Rh2NbIn in Fm-3m was studied in r2SCAN + spin-orbit coupling, where its spin-only magnetisation equals 0.22 T.

Ba2GdNbO6 in Fm-3m was studied in r2SCAN + spin-orbit coupling, where its spin-only magnetisation equals 0.53 T.

Within r2SCAN + spin-orbit coupling, GaCr2Te4 in Fd-3m is found to have a spin-only magnetisation of 0.41 T.

ScHfFe4 in F-43m was studied in r2SCAN + spin-orbit coupling, where its spin-only magnetisation equals 0.94 T.

Within r2SCAN + spin-orbit coupling, ScFe4In in F-43m is found to have a spin-only magnetisation of 1.26 T.

Within r2SCAN + spin-orbit coupling, FeRhIrAl in F-43m is found to have a spin-only magnetisation of 1.01 T.

NbVZn4 in F-43m was studied in r2SCAN + spin-orbit coupling, where its spin-only magnetisation equals 0.10 T.

Within r2SCAN + spin-orbit coupling, Zr5MnAs3 in P6_3/mcm is found to have a spin-only magnetisation of 0.13 T.

ordered Fe7Ga0.5Al0.5 in Cmmm was studied in r2SCAN + spin-orbit coupling, where its spin-only magnetisation equals 2.19 T.

Within r2SCAN + spin-orbit coupling, Heusler Ni2MnGe is found to have a spin-only magnetisation of 1.06 T.

Y2Fe3Rh in P63/mmc was studied in r2SCAN + spin-orbit coupling, where its spin-only magnetisation equals 0.77 T.

MnPd6Pt in Fm-3m was studied in r2SCAN + spin-orbit coupling, where its spin-only magnetisation equals 0.65 T.

Within r2SCAN + spin-orbit coupling, AgCr4SnSe8 in F-43m is found to have a spin-only magnetisation of 0.43 T.

L12 triiron aluminide was studied in r2SCAN + spin-orbit coupling, where its spin-only magnetisation equals 1.73 T. In the lab, Fe3Al (Fm-3m) shows a saturation magnetisation of 1.1 T (293 K).

Mn3Co4As in I4/mmm was studied in r2SCAN + spin-orbit coupling, where its spin-only magnetisation equals 1.76 T.

Within r2SCAN + spin-orbit coupling, ScFe2BP in I4mm is found to have a spin-only magnetisation of 0.92 T.

ScFe4Al in F-43m was studied in r2SCAN + spin-orbit coupling, where its spin-only magnetisation equals 1.21 T.

MnNi9Ga2 in P4/mmm was studied in r2SCAN + spin-orbit coupling, where its spin-only magnetisation equals 0.65 T.

Within r2SCAN + spin-orbit coupling, TaFe4Cu in F-43m is found to have a spin-only magnetisation of 1.16 T.

Within r2SCAN + spin-orbit coupling, MnCo3N in Pm-3m is found to have a spin-only magnetisation of 1.87 T.

ZnMn4Se8 in F-43m was studied in r2SCAN + spin-orbit coupling, where its spin-only magnetisation equals 0.57 T.

tau-boride Ni21Sn2B6 was studied in r2SCAN + spin-orbit coupling, where its spin-only magnetisation equals 0.06 T.

HfMnCo4 in F-43m was studied in r2SCAN + spin-orbit coupling, where its spin-only magnetisation equals 1.44 T.